DFT results

According to DFT (PBEsol), KRuBi2O6 in R3 has a DOS within ~0.2 eV of E_F of 0.510 states/eV per atom, a near-E_F spin polarization of -35.49 % and a largest on-site spin moment of 0.855 μ_B.
At the LAK level, Bi2S3 in R-3m (2 GPa) shows a DOS within ~0.2 eV of E_F of 0.129 states/eV per atom.
According to r2SCAN+SOC, Cd2HgSeTe2 in Imm2 has a DOS within ~0.2 eV of E_F of 0.405 states/eV per atom.
At the r2SCAN+D3(BJ)-ATM level, 6R-TaSe2 (3 GPa) shows a DOS within ~0.2 eV of E_F of 0.559 states/eV per atom.
At the SCAN level, HfZr2In in P4/mmm shows a DOS within ~0.2 eV of E_F of 0.771 states/eV per atom.
At the PBEsol+SOC level, CeLi2In in Fm-3m shows a DOS within ~0.2 eV of E_F of 2.312 states/eV per atom, a largest on-site spin moment of 0.770 μ_B and a maximum magnitude of the site-projected orbital moment of 0.853 μ_B.
At the DFT (PBEsol) level, Mo2AlN in P63/mmc (-1% (11-20) biaxial strain) shows a DOS within ~0.2 eV of E_F of 0.773 states/eV per atom, an E_strained − E_unstrained of 1.184 meV atom⁻¹ and an average in-plane normal stress (+ tensile, − compressive) of -2.266 GPa.
At the DFT (PBEsol) level, TiNb3Co2Si4 in C2 shows a DOS within ~0.2 eV of E_F of 0.714 states/eV per atom, a G_H of 128.7 GPa, a VRH-averaged elastic modulus E of 320.9 GPa, a Poisson's ratio ν_H in the Hill approximation of 0.246, a polycrystalline longitudinal sound velocity of 7.550 km/s and a polycrystalline shear wave velocity of 4.379 km/s.
According to MVS, ordered TiP0.5Sb0.5 in P63/mmc (uniaxially strained by +2% along [11-20]) has a DOS within ~0.2 eV of E_F of 0.351 states/eV per atom.
At the DFT (PBEsol) level, Fe4Cu3Pt2 in Imm2 (constrained to the Fe4Pd3Pt2 lattice) shows a DOS within ~0.2 eV of E_F of 0.895 states/eV per atom, a near-E_F spin polarization of -61.61 % and a largest on-site spin moment of 2.890 μ_B.
At the OFR2 level, β-NiMn (+1% (001) biaxial strain) shows a DOS within ~0.2 eV of E_F of 0.659 states/eV per atom, a Fermi-surface average of v_F of 3.516 10⁵ m/s, a near-E_F spin polarization of -55.78 %, a largest on-site spin moment of 3.613 μ_B, an E_strained − E_unstrained of -1.664 meV atom⁻¹ and an average in-plane normal stress (+ tensile, − compressive) of -0.180 GPa.
At the DFT (PBEsol) level, Mn5Ni in Pmmm shows a DOS within ~0.2 eV of E_F of 1.197 states/eV per atom.
At the HSE06 hybrid DFT level, ordered NaSi0.75Ge0.25 in Pmm2 (+1% (010) biaxial strain) shows a DOS within ~0.2 eV of E_F of 0.194 states/eV per atom.
At the vdW-DF3-opt1 level, LaPtAu2 in C2/c (uniaxially strained by +0.8% along [100]) shows a DOS within ~0.2 eV of E_F of 0.425 states/eV per atom.
According to WC, Ti3Fe4Ga in P4/mmm (+4.5% biaxial strain in the (001) plane) has a DOS within ~0.2 eV of E_F of 0.795 states/eV per atom, an E_strained − E_unstrained of 57.68 meV atom⁻¹ and an average in-plane normal stress (+ tensile, − compressive) of 16.27 GPa.
At the r2SCAN meta-GGA level, In2PbFeCl6 in R-3 shows a DOS within ~0.2 eV of E_F of 0.534 states/eV per atom, a near-E_F spin polarization of -100 % and a largest on-site spin moment of 3.584 μ_B.
At the HSE06 hybrid DFT level, Pt5Zn3 in Cmmm (uniaxially strained by +2% along [001]) shows a DOS within ~0.2 eV of E_F of 0.356 states/eV per atom.
According to DFT (PBEsol), PdAgSn6 in R-3 has a DOS within ~0.2 eV of E_F of 0.455 states/eV per atom.
According to r2SCAN meta-GGA, TiNi2Zn in P4/mmm has a DOS within ~0.2 eV of E_F of 0.761 states/eV per atom and a Fermi-surface average of v_F of 3.257 10⁵ m/s.
According to r2SCAN meta-GGA, Pd3Cu2In2 in C2/m has a DOS within ~0.2 eV of E_F of 0.338 states/eV per atom.
At the DFT (PBEsol) level, A15 Mo3Si (uniaxially strained by -4.5% along [001]) (remark: doubtful) shows a DOS within ~0.2 eV of E_F of 0.496 states/eV per atom.
At the LDA+SOC level, V2PtNi3 in P4/mmm (constrained to the V2FeNi3 lattice) shows a DOS within ~0.2 eV of E_F of 1.098 states/eV per atom.
According to HSE06 hybrid DFT, Cu3BiSe4 in C2/m has a DOS within ~0.2 eV of E_F of 0.288 states/eV per atom.
At the rSCAN level, Li2MoF6 in P312 (-0.5% biaxial strain in the (0001) plane) shows a DOS within ~0.2 eV of E_F of 0.740 states/eV per atom, a near-E_F spin polarization of 100 % and a largest on-site spin moment of 1.717 μ_B.